Calculated properties

DFT-PBE run on fluorite TiO2 [Fm-3m] finished: ΔE_f = -2.75 eV per atom [lab value: TiO2 (phase not stated): formation enthalpy = -940 kJ/mol (298 K)]